Computed values

r2SCAN run on MoNiP6 [C2/m], (010) surface (remark: perhaps lowered by a distortion) finished: E_surf = 0.81 J/m²
r²SCAN+rVV10 run on cubic Nb3V [Fm-3m], (100) surface plane finished: E_surf = 2.70 J/m²
r²SCAN+U run on rhombohedral TlFe(BO3)2 [R-3], (10-14) surface plane, on: cation finished: adsorption energy E_ads of H2O on a surface metal or metalloid cation = -1.07 eV, adsorption energy E_ads of NH3 on a surface metal or metalloid cation = -1.28 eV, ΔΔE_ads(H2O − NH3) at a metal/metalloid ion site = 0.21 eV
r²SCAN+rVV10 run on rhombohedral Hg3CrO6 [R3m] finished: V/N = 15.1 Å3/atom